Computed values

[r²SCAN molecular dynamics] W(100) without adsorbates, one impact of a neutral 25 eV He atom, normal incidence, impact line 0.93 Å from a top W atom and 1.44 Å from another W atom 1.5 Å below the top, slab at 0 K (remark: one trajectory, not a mean): greatest depth of the He (below the host's highest atom, negative above it) = 5.47 Å, closest approach of the projectile to any W atom = 1.04 Å, greatest recoil energy of any of the slab's W atoms = 1.73 eV
[rev-vdW-DF2 on r²SCAN+rVV10 geometries] amorphous La2Si2O7, one He atom, at one cell's bottleneck, in a ring of 4 La and 4 O atoms, centred 1.65 Å from the nearest atom of the undisturbed glass, closest contact He to O 2.08 Å (remark: not checked against measurements; a learned potential made the glass; bonds of the glass change): barrier to permeation (highest point of the easiest path through the glass, relative to the free gas) = 0.99 eV, barrier to diffusion (highest point of the easiest path through the glass, relative to the lowest site) = 0.83 eV
[optB86b-vdW on r²SCAN geometries] Nb2N (P-31m, #162), Ti diffusion by exchange with a vacancy, occupying the Nb lattice site, associated with a missing Nb atom (remark: the same calculation in r2SCAN missed its lab check): activation energy of diffusion at a fixed vacancy concentration = 3.07 eV
[ωB97M-V/SMD//B3LYP-D4] aqueous cleavage of the Si-Ge bond of SiH2-Ge on an edge of a ten-atom cage cut from silicon and capped with H, as on a (100) face, with Si elsewhere (a cluster model of SiGe) by OH⁻, direct mechanism with no adduct intermediate, 3 additional explicit waters, etchant concentration 1 mol/L (remark: this method missed its lab check; the change with temperature is unreliable; ωB97M-V's barriers for Ge and SiGe are far above those from measured etch rates): Gibbs energy barrier at 80 °C (largest rise from the reactants or any minimum reached first) = 62.8 kJ/mol, log10 of the Eyring rate per bond in s⁻¹ (80 °C, 1 mol/L of etchant) = 3.6